{"compound": "α-cristobalite SiO2(101) at a hydroxyl coverage of 4.9 nm⁻² (one OH per silanol Si)", "system": "reaction O-GaEt2* + H2O2 → O-GaEt(OOH)* + C2H6 (co-reactant's ligand exchange; following O-H* + GaEt3 → O-GaEt2* + C2H6; the grafted Ga is bonded to one O and one OH of the surface), 1.63 nm² cell", "method": "transition-state theory on rev-vdW-DF2//r²SCAN+rVV10", "remark": "r2SCAN+rVV10 missed its lab check on barriers", "base-10 logarithm of the forward reaction rate constant (s⁻¹) from the adsorbed complex at 100 °C": 0.9, "base-10 logarithm of the forward reaction rate constant (s⁻¹) from the adsorbed complex at 200 °C": 3.3, "base-10 logarithm of the forward reaction rate constant (s⁻¹) from the adsorbed complex at 300 °C": 4.9, "base-10 logarithm of the forward reaction rate constant (s⁻¹) from the adsorbed complex at 400 °C": 6.0}